When the (11-20) facet of Au2Sr2Ba5 (P-3m1, #164) (4.5 Å thick) is calculated with BEEF-vdW, the work function Φ is 2.46 eV.
When the (1 1 0) facet of KRbBrI (P4/mmm, #123) (3.5 Å thick) is calculated with LDA, the ionization potential is 5.81 eV.
When Nb_{Cu} in 3R-CuYO2 (14.3% Nb-doped) is calculated with GGA-PBEsol (remark: doubtful: the cells may differ in a second way, such as a distortion that only some of them made, so their differences needn't come from the stated change), the maximum local spin moment is 0.573 μB.
When Va_{V}^{0} in V4TaZr (F-43m, #216) (24-atom host supercell) is calculated with r²SCAN, the mean density of states in a window of roughly ±0.4 eV centred on EF is 1.402 states/eV per atom.
When Ir_{i}^{0} in Ir4La2AsP3 (P-4m2, #115) (30-atom host supercell, chemical potentials taken from the elemental phases) is calculated with mBEEF (remark: doubtful: it includes the strain energy of another functional's geometry), the formation energy E_f is 1.73 eV.
We ran HSE on the (11-20) facet of Ni3Pd (R-3m, #166) (5.1 Å thick) and found that its calculated energy gap is 0.00 eV.
When Pb_{Ge} in chalcopyrite ZnGeAs2 (1-in-10 replacement) is calculated with MACE-MPA-0 (machine-learned potential), the substitution energy E_sub is 0.83 eV.
We ran r²SCAN+rVV10 on Ti_{i}^{0} in VTi2ScO6 (R3, #146) (40-atom host supercell) (remark: doubtful) and found that its mean density of states in a window of roughly ±0.4 eV centred on EF is 0.291 states/eV per atom, its DOS spin polarization near EF is -66.16 %, its net μ_spin per cell is 4.028 μB and its maximum local spin moment is 2.036 μB.